Computed values

formula, case, theory, remark, standard ΔG at 25 °C [kJ/mol]
"aqueous conversion of [Cu(NO3)3(H2O)2]⁻ (square pyramidal, doublet, ligand bound by 3 O) to [Cu(NO3)3(H2O)]⁻ (octahedral, doublet, ligand bound by 5 O)", "balanced by liquid water; ligand, in any protonation state: nitrate", r²SCAN-D4/SMD//B3LYP-D4 with no outer waters, not checked against measurements, 1.2
"aqueous conversion of [Fe(C8H4O4)(H2O)4]⁺ (octahedral, sextet, ligand bound by 2 carboxyl O) to [Fe(C8H5O4)(OH)(H2O)4]⁺ (octahedral, sextet, ligand bound by 1 carboxyl O, protonated at carboxyl O)", "balanced by liquid water; ligand, in any protonation state: phthalate", r²SCAN-D4/SMD//B3LYP-D4 with no outer waters, not checked against measurements, 5.5
"aqueous conversion of [Fe(NH3)4(H2O)2]³⁺ (octahedral, sextet) to [Fe(NH3)4(H2O)2]³⁺ (octahedral, doublet)", -, ωB97M-V/SMD//B3LYP-D4 with 12 explicit outer waters and a learned potential's vibrations, not checked against measurements; unsure by about 10 kJ/mol, 9.0
"aqueous conversion of [As(C3H2O4)(OH)2]⁻ (seesaw, singlet, ligand bound by 2 carboxyl O) to [As(C3H2O4)(OH)2]⁻ (trigonal pyramidal, singlet, ligand bound by 1 carboxyl O)", "ligand, in any protonation state: malonate", r²SCAN-D4/SMD//B3LYP-D4 with no outer waters, not checked against measurements, 8.0
"aqueous conversion of [Hf(HPO4)2(OH)(H2O)2]⁻ (pentagonal bipyramidal, singlet, ligand bound by 4 phosphoryl O, protonated at phosphoryl O ×2) to [Hf(HPO4)(H2PO4)(OH)2(H2O)2]⁻ (pentagonal bipyramidal, singlet, ligand bound by 3 phosphoryl O, protonated at phosphoryl O ×3)", "balanced by liquid water; ligand, in any protonation state: phosphate", r²SCAN-D4/SMD//B3LYP-D4 with no outer waters, not checked against measurements, 5.6
"aqueous conversion of [Zr(C6H5O7)(OH)2(H2O)2]⁻ (capped trigonal prismatic, singlet, ligand bound by 1 alcohol O and 2 carboxyl O, protonated at carboxyl O) to [Zr(C6H5O7)(OH)2(H2O)2]⁻ (capped octahedral, singlet, ligand bound by 1 alcohol O and 2 carboxyl O, protonated at carboxyl O)", "ligand, in any protonation state: citrate", ωB97M-V/SMD//B3LYP-D4 with 12 explicit outer waters and a learned potential's vibrations, not checked against measurements; unsure by about 10 kJ/mol, 9.0
"the aqueous conversion of [Mn(H2PO4)(OH)(H2O)4]⁺ (octahedral, quintet, ligand bound by 1 phosphoryl O, protonated at phosphoryl O ×2) to [Mn(HPO4)(H2O)4]⁺ (octahedral, quintet, ligand bound by 2 phosphoryl O, protonated at phosphoryl O)", "balanced by liquid water; ligand, in any protonation state: phosphate", LC-ωPBE-D3(BJ)/SMD//B3LYP-D4 with no outer waters, not checked against measurements, 4.5
"aqueous conversion of [TiO(C2H3O2)2(OH)2]²⁻ (distorted octahedral, singlet, ligand bound by 3 carboxyl O) to [TiO(C2H3O2)2(OH)2(H2O)]²⁻ (octahedral, singlet, ligand bound by 2 carboxyl O)", "balanced by liquid water; ligand, in any protonation state: acetate", LC-ωPBE-D3(BJ)/SMD//B3LYP-D4 with no outer waters, not checked against measurements, 6.0
"aqueous conversion of [Co(NO3)(OH)(H2O)4]⁺ (octahedral, singlet, ligand bound by 1 O) to [Co(NO3)(OH)(H2O)4]⁺ (octahedral, quintet, ligand bound by 1 O)", "ligand, in any protonation state: nitrate", LC-ωPBE-D3(BJ)/SMD//B3LYP-D4 with no outer waters, "not checked against measurements; a closed shell was kept, though an open one is lower", 2.7
"aqueous conversion of [Ta(C2O4)2(OH)2(H2O)]⁻ (pentagonal bipyramidal, singlet, ligand bound by 4 carboxyl O) to [Ta(C2HO4)(C2O4)(OH)3]⁻ (octahedral, singlet, ligand bound by 3 carboxyl O, protonated at carboxyl O)", "balanced by liquid water; ligand, in any protonation state: oxalate", r²SCAN-D4/SMD//B3LYP-D4 with no outer waters, not checked against measurements, 15.1
"the aqueous conversion of [Ce(C7H4O3)(H2O)6]⁺ (square antiprismatic, doublet, ligand bound by 1 carboxyl O and 1 phenolic O) to [Ce(C7H4O3)(H2O)7]⁺ (capped square antiprismatic, doublet, ligand bound by 1 carboxyl O and 1 phenolic O)", "balanced by liquid water; ligand, in any protonation state: salicylate", PBE0-D3(BJ)/SMD//B3LYP-D4 with no outer waters, not checked against measurements, 9.7
"aqueous conversion of [V(C3H2O4)(H2O)4]⁺ (octahedral, triplet, ligand bound by 2 carboxyl O) to [V(C3H3O4)(OH)(H2O)3]⁺ (octahedral, triplet, ligand bound by 2 carboxyl O, protonated at carboxyl O)", "balanced by liquid water; ligand, in any protonation state: malonate", PBE0-D3(BJ)/SMD//B3LYP-D4 with no outer waters, not checked against measurements, 17.0
"aqueous conversion of [Cr(C2H7O7P2)(H2O)5]²⁺ (octahedral, quartet, ligand bound by 1 phosphoryl O, protonated at alcohol O and phosphoryl O ×3) to [Cr(C2H7O7P2)(H2O)4]²⁺ (octahedral, quartet, ligand bound by 2 phosphoryl O, protonated at alcohol O and phosphoryl O ×3)", "balanced by liquid water; ligand, in any protonation state: 1-hydroxyethane-1,1-diphosphonate", ωB97M-V/SMD//B3LYP-D4 with no outer waters, not checked against measurements, -12.0
"the aqueous conversion of [Cu(C5HF6O2)(H2O)4]⁺ (octahedral, doublet, ligand bound by 2 carbonyl O) to [Cu(C5HF6O2)(H2O)2]⁺ (square planar, doublet, ligand bound by 2 carbonyl O)", "balanced by liquid water; ligand, in any protonation state: hexafluoroacetylacetonate", ωB97M-V/SMD//B3LYP-D4 with no outer waters, not checked against measurements, 16.7
"aqueous conversion of [Au(SO4)(OH)(H2O)2] (square planar, singlet, ligand bound by 1 sulfuryl O) to [Au(SO4)(OH)(H2O)] (square planar, singlet, ligand bound by 2 sulfuryl O)", "balanced by liquid water; ligand, in any protonation state: sulfate", ωB97M-V/SMD//B3LYP-D4 with no outer waters, not checked against measurements, 7.8
"the aqueous conversion of [Cu(C5H7O2)2(H2O)2] (octahedral, doublet, ligand bound by 4 carbonyl O) to [Cu(C5H7O2)2] (square planar, doublet, ligand bound by 4 carbonyl O)", "balanced by liquid water; ligand, in any protonation state: acetylacetonate", r²SCAN-D4/SMD//B3LYP-D4 with no outer waters, not checked against measurements, -7.4